Simulation summary

Mn2Ag3Ni3 intermetallic (P-4m2) was studied in LDA, where its magnetic moment per atom equals 1.14 μ_B/atom.

sodium bismuth zirconium oxide (NaBiZr2O6) (P4mm) was studied in SevenNet-0 (machine-learned potential), where its formation energy from the elements equals -2.53 eV/atom.